Calculated properties

Compound	Symmetry	Case	Functional	Result
cubic ScTiIrNi	F-43m	Pt_Ni, 1 in 8	PBEsol	density of states within about 0.4 eV of the Fermi energy 0.883 states/eV per atom
tetragonal spinel ZnV2O4	-	Ru_V, 1 in 8	LDA	density of states within about 0.4 eV of the Fermi energy 0.640 states/eV per atom; spin polarisation near the Fermi level 8.23 %; M_tot per cell 1.383 Bohr magnetons; highest spin magnetic moment among all atomic sites 1.616 Bohr magnetons